GGA-PBEsol predicts that the band of the C-C stretch of CH3 bonded to C (mixed with the skeletal bend at C bonded to three C and Hf; 2 modes per cell) at the reacting site after the step O-H* + Hf(MeCp)2Me(OMe) → O-Hf(MeCp)2Me* + MeOH on hydroxylated α-cristobalite SiO<sub>2</sub>(101) (single silanols, 4.9 OH/nm²) (1.6 nm² cell) (remark: such values missed their lab check in r2SCAN+rVV10; the product may have lower forms) has an ω<sub>harm</sub> (intensity-weighted mean) of 629 cm-1.